Calculated properties

Cd-based ZIF bearing Br at ring positions 2, 4 and 5 was studied in PBE-D4, where its real part of the refractive index equals 1.519, its static dielectric constant ε$_{s}$ equals 2.74 and its largest cavity diameter (LCD) equals 9.36 angstrom. ZIF (M = Zn, 2-position = H, 4,5-positions = Br) was studied in PBE perturbation theory, where its real part of the refractive index equals 1.486. Within r²SCAN, of the electrons alone, at long wavelengths, La$_{2}$GaAlO$_{6}$ [R$\bar{3}$] is found to have an optical index n of 2.116 and a linear birefringence of 0.032. Within PBE-D4, Mg-based ZIF bearing F at ring positions 2, 4 and 5 is found to have a real part of the refractive index of 1.256, a static dielectric constant ε$_{s}$ of 1.87 and a mass density of 1.03 g/cm^3.